Computed values

## bare monoclinic HfO2(001), C atom (in C5HF6O2; bonded to 3 F and C; C-F 1.32 to 1.41 Å, C-C 1.56 Å) of reacted hexafluoroacetylacetone (enol) (split into C5HF6O2 (on Hf and O) and H (on O)), coverage 0.95 per nm²
PBEsol ΔSCF on r2SCAN+rVV10 geometries results
remark: not checked against measurements; the surface is metastable, as it has a lower form; other products may be lower; less sure, as electrons probably drifted into a level that the hole pulls down
core-level C 1s binding-energy shift (relative to C bonded to 3 F and C in gaseous Hhfac, 1.32, 1.34, 1.35 and 1.54 Å from its heavy neighbours): -1.44 eV

## pristine (0001) facet of β-phase Si3N4, C atom (in C2H5; bonded to 2 H and C, and to Si of the surface) of reacted C2H6 (split into C2H5 (on Si) and H (on N)), adsorbed at a surface density of 0.67 × 10¹⁴ per cm²
r2SCAN ΔSCF on r2SCAN+rVV10 geometries results
remark: not checked against measurements; the surface is metastable, as it has a lower form; other products may be lower
core-level C 1s binding-energy shift (relative to C bonded to 3 H and C in gaseous C2H6): -1.60 eV
initial-state part of the C 1s shift (relative to C bonded to 3 H and C in gaseous C2H6): 0.36 eV
final-state (screening) part of the C 1s shift (relative to C bonded to 3 H and C in gaseous C2H6): -1.96 eV